Computed values

Formula & Symmetry & System & Theory & Result \\
\hline
FeInIrS5 & P-1 & - & r2SCAN+rVV10 & ρ$_{calc}$ 5.83 g/cm3; energy above the convex hull of competing phases 78 meV per atom; cohesive energy of the solid 4.36 eV per atom \\
monoclinic V$_{2}$MoO$_{5}$ & P2/c, no. 13 & - & r2SCAN+U & volume 11 Å^3/atom \\
tetragonal TaVO$_{5}$ & P4/n, no. 85 & - & HSE06 & theoretical min. direct gap 3.44 eV \\
tetragonal Hf$_{2}$GaSb$_{3}$ & P$\bar{4}$m2, no. 115 & - & r2SCAN & B$_{0}$ 101 GPa \\
cubic Cs$_{6}$CaSn$_{8}$ & Pa$\bar{3}$, no. 205 & - & HSEsol & theoretical min. direct gap 2.11 eV; theoretical band gap with SOC 2.05 eV; ρ$_{calc}$ 3.82 g/cm3; energy above the convex hull of competing phases 43 meV per atom \\
tetragonal CuWO$_{3}$ & P$\bar{4}$, no. 81 & no spin & r2SCAN & volume 14 Å^3/atom \\
Mg3SnP2Se2 & Pmc21 & - & r2SCAN+rVV10 & ρ$_{calc}$ 3.37 g/cm3; energy above the convex hull of competing phases 19 meV per atom; cohesive energy of the solid 3.60 eV per atom \\
orthorhombic zinc thioaluminate & Cmc2$_{1}$, no. 36 & - & r2SCAN & shear modulus 13 GPa; modulus of elasticity in tension 33 GPa \\
monoclinic CaMnAl$_{2}$O$_{6}$ & C2/m, no. 12 & - & r2SCAN+U & formation enthalpy -3.0 eV per atom \\
trigonal ScTi$_{3}$Co$_{3}$Pd$_{9}$ & P$\bar{3}$m1, no. 164 & - & r2SCAN & formation enthalpy -0.5 eV per atom \\
monoclinic Bi$_{2}$Ni$_{2}$S$_{5}$ & P2$_{1}$/m, no. 11 & - & r2SCAN+rVV10 & theoretical energy gap 0.0 eV \\
Cu2ZnO3 & F222 & - & r2SCAN+U & ρ$_{calc}$ 5.97 g/cm3; energy above the convex hull of competing phases 39 meV per atom \\